When Si2GeSn (P3m1) is calculated with PBEsol, the lattice parameter a is 4.062 Å and the unit-cell edge length c is 6.731 Å.